Computed values

formula, symmetry, system, functional, remark, formation energy with Fermi level in mid gap [eV]
Ba₈Al₁₀O₅(BO₃)₁₂, P1̄, "Hᵢ center, defect formation energy minimized over growth conditions", r²SCAN with HSE06 band edges, -, 1.11
MgSiAsP, I2₁2₁2₁, "Nb(Si) center, defect formation energy minimized over growth conditions", r²SCAN with HSE06 band edges, -, 2.42
Li4Ca(BO3)2, Pnnm, "Si on B's site, in the growth that favours it most", r²SCAN with HSE06 band edges, -, 2.12
Cd₃Se₂S, Cc, "Dy(Cd) center, Wyckoff 4a (0, 0.08, 0), at the chemical potential limit that most favors the defect", r²SCAN+rVV10 with HSE06 band edges, -, 0.60
Ag₃Cu₃P₂S₈, P1, "Cu(Ag) center, Wyckoff 1a (0.01, 0.47, 0.74), at the chemical potential limit that most favors the defect", r²SCAN with HSE06 band edges, -, -0.02
SrCaZnP₂, Cmc2₁, "V(Sr) center, defect formation energy minimized over growth conditions", r²SCAN with HSE06 band edges, -, 2.27
C13H11ClCuN3, Cmc21, "H vacancy, site 8b at 0.1 0.19 0.55, in equilibrium with the phases into which the crystal would decompose", r²SCAN+rVV10 with HSE06 band edges, further charges may be stable, 2.00
alpha-quartz GeO2, P3121, "Si on Ge's site, in the growth that favours it most", r²SCAN with HSE06 band edges, -, -0.03